## otherwise H-covered 4H-SiC(11-20), reaction AlCl3(g) → AlCl2* + Cl* (dissociative adsorption; AlCl2 goes to the C atom and Cl to the Si atom) at two bonded surface atoms (bare Si and bare C), 1.07 nm² cell
r2SCAN+rVV10 results
length of the new Al-C bond in the product: 2.01 Å
length of the new Cl-Si bond in the product: 2.10 Å

## amorphous ternary oxide containing indium and gallium in a mole ratio of 1 to 5, O atom (bonded to 1 In and 2 Ga at 1.82 to 2.13 Å) (the highest in coupling of 3 such), melt-quench model no. 8, without defects
HSE06 on r2SCAN geometries results
remark: such values missed their lab check; a learned potential made the glass
quadrupole coupling C_Q of ¹⁷O: 6.66 MHz